{"compound": "ScPd2Ga", "space_group": "P63/mmc", "method": "r2SCAN", "Pd–Ga nearest-neighbor distance [Å]": 2.58, "Sc–Pd nearest-neighbor distance [Å]": 2.85}